compound  space group  theory  bulk modulus [GPa]
Zr$_3$CN$_2$  Immm  DFT (r2SCAN)  251
Ba4HfN4  P-1  DFT (r2SCAN)  58
antiperovskite CdNi$_3$N  -  DFT (r2SCAN)  203
intermetallic NbCo$_5$  F$\bar{4}$3m  DFT (r2SCAN)  205
Zn$_2$Pt$_2$RhMgY$_3$  Amm2  DFT (r2SCAN)  101
intermetallic NiRu$_3$Ir$_{12}$  P4/mmm  DFT (r2SCAN)  355
NiSe$_2$O$_6$  P2$_1$/c  r²SCAN+U  50
intermetallic BaAgAu$_2$Ga$_2$  P$\bar{3}$m1  DFT (r2SCAN)  69
Zr5Si4  P41212  DFT (r2SCAN)  140
YMgNi4  F-43m  DFT (r2SCAN)  134
Pr3ReO8  P21/c  DFT (r2SCAN)  140
Sc$_6$TeSe$_2$S$_3$  C2/m  DFT (r2SCAN)  91
intermetallic YNiZn$_4$  P$\bar{6}$m2  DFT (r2SCAN)  105
intermetallic MoPt$_5$Zn$_4$  P4/mmm  DFT (r2SCAN)  212
Zr4GaC2S  P-6m2  DFT (r2SCAN)  150
intermetallic Y$_4$Ir$_7$Sn$_6$  Im$\bar{3}$m  DFT (r2SCAN)  151
SrMgSn(PO4)2  P-1  DFT (r2SCAN)  36
TbPdGe2  Immm  DFT (r2SCAN)  111
calcium iron silver phosphide CaFeAgP  P4/nmm  DFT (r2SCAN)  63
intermetallic Ba$_2$Pd$_4$ZnGa$_3$  P$\bar{4}$m2  DFT (r2SCAN)  75
intermetallic SrPtZnGa  R3m  DFT (r2SCAN)  68
ZrHfGe$_2$Sb$_2$  P4mm  DFT (r2SCAN)  107
intermetallic FeCoIrAl  F$\bar{4}$3m  DFT (r2SCAN)  220
lanthanum magnesium manganese selenide La$_2$MgMnSe$_5$  Cmc2$_1$  DFT (r2SCAN)  62